First-principles data

monoclinic zirconia, Se on the O site, charge +3, spin 1/2, on the O site with 3 Zr at a mean 2.09 Å, about C1 symmetry, nucleus: O with 1 Se at 2.04 Å and 3 Zr at 2.15 to 2.35 Å, 2.04 Å from the atom with the most spin by DD-PBE0 on HSE06 geometries (remark: this charge is never the stable one) -> isotropic ¹⁷O hyperfine constant A_iso -22.5 MHz, anisotropic part b of the ¹⁷O hyperfine interaction (A∥ = a_iso + 2b) -18.2 MHz, electric quadrupole interaction constant eQV_zz/h of O-17 -5.06 MHz, Voronoi atomic spin population ρ 0.108 electrons
wurtzite zinc oxide [P6_3mc], F on the O site paired with Ag on the Zn site, charge +1, spin 1/2, about Cs symmetry, nucleus: O with 3 Zn at 1.98 to 1.99 Å and 1 Ag at 2.14 Å, 2.14 Å from the atom with the most spin by DD-PBE0 on HSE06 geometries -> isotropic ¹⁷O hyperfine constant A_iso -52.9 MHz, anisotropic part b of the ¹⁷O hyperfine interaction (A∥ = a_iso + 2b) -38.7 MHz, electric quadrupole interaction constant eQV_zz/h of O-17 -4.27 MHz, Voronoi atomic spin population ρ 0.232 electrons
m-hafnium oxide, Sc on the Hf site paired with N on the O site, charge -1, spin 1/2, on the O site with 4 Hf at a mean 2.20 Å, about C1 symmetry, nucleus: O with 4 Hf at 2.12 to 2.29 Å, 2.61 Å from the atom with the most spin by DD-PBE0 on HSE06 geometries (remark: this charge is never the stable one) -> isotropic ¹⁷O hyperfine constant A_iso -10.5 MHz, anisotropic part b of the ¹⁷O hyperfine interaction (A∥ = a_iso + 2b) -4.35 MHz, Voronoi atomic spin population ρ 0.024 electrons
alpha-alumina [R-3c], Be on the Al site, charge 0, spin 1/2, about C1 symmetry, nucleus: O with 3 Al at 1.79 to 1.86 Å, 2.7 Å from the atom with the most spin by HSE06 hybrid DFT -> isotropic ¹⁷O hyperfine constant A_iso -3.82 MHz, anisotropic part b of the ¹⁷O hyperfine interaction (A∥ = a_iso + 2b) -4.60 MHz, electric quadrupole interaction constant eQV_zz/h of O-17 3.57 MHz, asymmetry parameter of the electric-field-gradient (EFG) tensor 0.15, Voronoi atomic spin population ρ 0.024 electrons, integrated s spin density inside the atomic PAW sphere 0.001 electrons
ordered Hf0.5Zr0.5O2 [Pc], Sc on the Hf site paired with F on the O site, polar orthorhombic phase, Hf and Zr in alternate (001) planes, charge -1, spin 1/2, on the O site with 2 Hf and 1 Zr at a mean 2.11 Å, about C1 symmetry, nucleus: O with 2 Hf at 2.13 to 2.27 Å and 2 Zr at 2.14 to 2.17 Å, 2.17 Å from the atom with the most spin by HSE06 hybrid DFT -> isotropic ¹⁷O hyperfine constant A_iso -6.23 MHz, anisotropic part b of the ¹⁷O hyperfine interaction (A∥ = a_iso + 2b) -5.39 MHz, electric quadrupole interaction constant eQV_zz/h of O-17 1.20 MHz, asymmetry parameter of the electric-field-gradient (EFG) tensor 0.85, Voronoi atomic spin population ρ 0.068 electrons, integrated s spin density inside the atomic PAW sphere 0.001 electrons
InGaZnO4 [P2/m], Co on Ga's site, Ga and Zn ordered in rows, charge -1, spin 3/2, about Cs symmetry, nucleus: O with 1 Ga at 1.85 Å, 2 Zn at 1.96 Å and 1 Co at 2.26 Å, 2.26 Å from the atom with the most spin by DD-PBE0 on HSE06 geometries -> isotropic ¹⁷O hyperfine constant A_iso -8.77 MHz, anisotropic part b of the ¹⁷O hyperfine interaction (A∥ = a_iso + 2b) -2.56 MHz, electric quadrupole interaction constant eQV_zz/h of O-17 3.54 MHz, Voronoi atomic spin population ρ 0.030 electrons
alpha-quartz silica [P3_221], S on the O site paired with Al on the Si site, charge +2, spin 1/2, about C1 symmetry, nucleus: O with 2 Si at 1.62 to 1.63 Å, 2.85 Å from the atom with the most spin by DD-PBE0 on HSE06 geometries -> isotropic ¹⁷O hyperfine constant A_iso -13.5 MHz, anisotropic part b of the ¹⁷O hyperfine interaction (A∥ = a_iso + 2b) -3.87 MHz, electric quadrupole interaction constant eQV_zz/h of O-17 -5.35 MHz, Voronoi atomic spin population ρ 0.026 electrons
rutile SnO2 [P42/mnm], Nb on Sn's site next to a vacancy of Sn, charge -2, spin 1/2, about C1 symmetry, nucleus: O with 2 Sn at 2.06 to 2.10 Å, with the most spin by DD-PBE0 on HSE06 geometries -> isotropic ¹⁷O hyperfine constant A_iso -49.7 MHz, anisotropic part b of the ¹⁷O hyperfine interaction (A∥ = a_iso + 2b) -133 MHz, electric quadrupole interaction constant eQV_zz/h of O-17 -14.2 MHz, Voronoi atomic spin population ρ 0.910 electrons
monoclinic gallium oxide, Zr on the Ga site paired with Fe on the Ga site, charge +1, spin 5/2, on the Ga site with 6 O at a mean 2.00 Å and the Ga site with 6 O at a mean 2.00 Å, about C1 symmetry, nucleus: O with 2 Ga at 1.84 Å and 1 Fe at 1.96 Å, 1.96 Å from the atom with the most spin by r²SCAN on HSE06 geometries (remark: in a test radical the isotropic part was over 25% off the all-electron value) -> isotropic ¹⁷O hyperfine constant A_iso -17.9 MHz, anisotropic part b of the ¹⁷O hyperfine interaction (A∥ = a_iso + 2b) -1.71 MHz
rock salt magnesium oxide, Ti on the Mg site paired with Sc on the Mg site, charge +1, spin 1, about C2v symmetry, nucleus: O with 5 Mg at 2.10 to 2.13 Å and 1 Ti at 2.13 Å, 2.13 Å from the atom with the most spin, mean of 2 alike by PBEsol on HSE06 geometries -> isotropic ¹⁷O hyperfine constant A_iso 0.93 MHz, anisotropic part b of the ¹⁷O hyperfine interaction (A∥ = a_iso + 2b) -2.04 MHz, electric quadrupole interaction constant eQV_zz/h of O-17 0.79 MHz, Voronoi atomic spin population ρ 0.033 electrons
rutile TiO2 [P42/mnm], vanadium (V, which isn't a vacancy) on Ti's site, charge 0, spin 1/2, about C2v symmetry, nucleus: O with 3 Ti at 1.93 to 2.00 Å, 5.45 Å from the atom with the most spin, mean of 4 alike by r²SCAN on HSE06 geometries (remark: its structure isn't quite that of the measured centre; in a test radical the isotropic part was over 25% off the all-electron value) -> isotropic ¹⁷O hyperfine constant A_iso -1.24 MHz, anisotropic part b of the ¹⁷O hyperfine interaction (A∥ = a_iso + 2b) 0.00 MHz
rutile GeO2 [P42/mnm], As on Ge's site next to As on Ge's site, charge +1, spin 1/2, about C2v symmetry, nucleus: O with 2 Ge at 1.87 to 1.88 Å and 1 As at 1.94 Å, 1.94 Å from the atom with the most spin, mean of 2 alike by DD-PBE0 on HSE06 geometries (remark: this charge is never the stable one) -> isotropic ¹⁷O hyperfine constant A_iso -116 MHz, anisotropic part b of the ¹⁷O hyperfine interaction (A∥ = a_iso + 2b) -11.7 MHz, electric quadrupole interaction constant eQV_zz/h of O-17 8.28 MHz, Voronoi atomic spin population ρ 0.076 electrons
zircon-type hafnium silicate, N on the O site paired with F on the O site, charge -1, spin 1/2, about Cs symmetry, nucleus: O with 1 Si at 1.65 Å and 2 Hf at 2.08 to 2.25 Å, 1.65 Å from the atom with the most spin, mean of 2 alike by DD-PBE0 on HSE06 geometries (remark: this charge is never the stable one) -> isotropic ¹⁷O hyperfine constant A_iso -33.8 MHz, anisotropic part b of the ¹⁷O hyperfine interaction (A∥ = a_iso + 2b) -7.07 MHz, Voronoi atomic spin population ρ 0.046 electrons